PBEsol ΔSCF on r2SCAN+rVV10 geometries gives a C atom (in C8H22HfN3; bonded to 2 H, N and C; one of 4 alike) of the adsorbed product of the step O-Hf(NEt2)3* + NH3 → O-Hf(NH2)(NEt2)2* + HNEt2 (earlier: Hf(NEt2)4 binds at O-H and loses NEt2 as HNEt2) on α-cristobalite SiO2(101) with 4.9 single silanols per nm² (coverage 0.61 per nm²) (remark: not checked against measurements; the product may have lower forms) a core-level C 1s binding-energy shift (relative to C bonded to 2 H, N and C in gaseous Hf(NEt2)4) of 0.15 eV.